First-principles data

Task: estimate the r2SCAN meta-GGA result for Y₂TlPb₃ (115) (Amm2, orthorhombic).
Answer: surface energy per unit area 0.72 J/m2

Q: What does HSE06 hybrid DFT give for Au₂Al₂Te₃Se (C2, monoclinic)?
A: The calculated min. direct gap is 1.14 eV.

Q: What does r2SCANh give for HoLu₇Ta₈O₃₂ (C2, monoclinic) (remark: 4f moments left out)?
A: The net spin moment is 0.00 μB per atom.

Task: estimate the r2SCAN meta-GGA result for BaSr₁₅Sc₃₂O₆₄ (Fmm2, orthorhombic).
Answer: density ρ 4.59 g/cc, E_hull (compound itself excluded from the hull) 37 meV atom⁻¹ and cohesive energy Ec 6.64 eV/atom